First-principles data

Calculations on LaO₂(010) (No. 12) (d_slab = 10.2 Å) with PET-OMAD-S+D3(BJ) (machine-learned potential) yield a surface formation energy of 0.94 J/m².
Calculations on Ti₃IrCo₂(101̄0) (No. 164) (d_slab = 7.3 Å) with GGA-PBEsol yield a surface formation energy of 2.35 J/m².
Calculations on Y₂CF₂(112̄0) (No. 164) (d_slab = 7.3 Å) with r2SCAN+D3(BJ) yield a surface formation energy of 1.71 J/m².
With r²SCAN, we obtain for Hf₃SiC(110) (No. 63) (d_slab = 13.0 Å) a surface formation energy of 2.56 J/m².
Calculations on Ta₄Rh₅(100) (No. 139) (d_slab = 4.2 Å) with PET-OMat-S (machine-learned potential) yield a surface formation energy of 2.65 J/m².
Calculations on CaPtSiGe₂(100) (No. 107) (d_slab = 4.4 Å) with r²SCAN yield a surface formation energy of 0.86 J/m².
With GGA-PBEsol, we obtain for LaGa₆(101) (No. 125) (d_slab = 4.7 Å) a surface formation energy of 0.88 J/m².
With HISS, we obtain for AgZn₂Ga(110) (No. 123) (d_slab = 9.6 Å) (remark: doubtful: it includes the strain energy of another functional's geometry) a surface formation energy of 0.42 J/m².
Calculations on the (010) surface of Ti4W (P21/m) (4.6 Å film) with PET-MAD-S 1.6 (machine-learned potential) yield a surface formation energy of 2.21 J/m².
Calculations on Mg₅S₄Se(100) (No. 139) (d_slab = 7.4 Å) with rSCAN (remark: doubtful: it includes the strain energy of another functional's geometry) yield a surface formation energy of 0.89 J/m².
Calculations on Co₃AgCu₂(112̄0) (No. 156) (d_slab = 3.8 Å) with r²SCAN yield a surface formation energy of 1.79 J/m².
With GGA-PBEsol, we obtain for Zr₃CoGe₂(100) (No. 62) (d_slab = 5.3 Å) a surface formation energy of 1.91 J/m².